Calculations on Be7O6S in R3, No. 146 with r2SCAN with spin-orbit coupling yield a VB-edge spin splitting Δv from r2SCAN of 1 meV, a r2SCAN spin splitting at the conduction band minimum of 0.000 meV, a coefficient of the k-linear term in the conduction-band-edge spin splitting calculated with r2SCAN of 0.00 eV Å, a proportion of Rashba-type spin texture at the CB edge calculated with r²SCAN of 0.00 % and a valley splitting at the valence band maximum (r2SCAN) of 1 meV.
Calculations on SiTeSe in Cc, No. 9 with r2SCAN with spin-orbit coupling yield a VB-edge spin splitting Δv from r2SCAN of 28 meV, a linear-in-k spin-splitting parameter of the valence band edge from r²SCAN of 0.48 eV Å, a Rashba contribution to the spin texture at the valence band edge (r2SCAN) of 54 %, a uniaxial share of the spin texture around the valence band maximum, calculated with r2SCAN of 76 % and an overall uniaxial spin fraction at the valence band maximum in r²SCAN of 76 %.